Simulation summary

Compound; System; Theory; Remark; Hf 4f7/2 core-level shift with respect to the substrate line [eV]
HfO2(-111) (monoclinic, hydroxylated, 2.3 terminal OH nm⁻² + 2.3 bridging OH nm⁻²); "surface Hf atom (bonded to 6 O, and to C of the adsorbate; 1.6 Å below the adsorbate-free surface's top heavy atom) beside intact adsorbed RuCp2, adsorbate coverage of 0.76 per nm²"; HSE06 ΔSCF on r2SCAN+rVV10 geometries; "its lab check passed, but had no case like this; less sure, as electrons probably drifted into a level that the hole pulls down; less sure for a transition metal in a compound"; 0.29